According to rev-vdW-DF2, the band of the Si-O stretch of O bonded to Hf and Si (mixed with the Hf-O stretch of O bonded to Hf and Si; one mode per cell) at the reacting site after the step O-Hf(C5H5)2Cl* + H2O → O-Hf(C5H5)2(OH)* + HCl (earlier: HfCp2Cl2 binds at O-H and loses Cl as HCl) on SiO2(101) (α-cristobalite, 4.9 single silanols/nm²) (1.6 nm² cell) (remark: not checked against measurements; the product may have lower forms) has an IR intensity per cell with the field normal to the surface of 360 km/mol.